Simulation summary

Cu3Au-type MnNi₃, Mo atom occupying a Mn lattice site, 1 in 8 by GGA-PBEsol → substitution energy -0.1 eV
ScTiGe4, (010) film, about 9 Å thick (on the ordered crystal's own axes), with La for the outermost Sc by GGA-PBEsol → computed electronic band gap 0.0 eV